DFT results

According to HSE06 (partly with r2SCAN force constants) + T-matrix and Boltzmann transport, Sn on Si's site in 3C-SiC (space group F-43m) (neutral, 1e20 defects/cm³) (remark: the same calculation in r2SCAN missed its lab check; from a small supercell, whose images affect the defect strongly) has a mean phonon-defect scattering rate from the mass change alone (2 THz) of 0.89 ns⁻¹, a mean phonon-defect scattering rate from the mass change alone (3 THz) of 7.1 ns⁻¹, a mean phonon-defect scattering rate from the mass change alone (4 THz) of 52 ns⁻¹, a mean phonon-defect scattering rate from the mass change alone (6 THz) of 320 ns⁻¹, a mean phonon-defect scattering rate from the mass change alone (8 THz) of 82 ns⁻¹ and a mean phonon-defect scattering rate from the mass change alone (12 THz) of 59 ns⁻¹.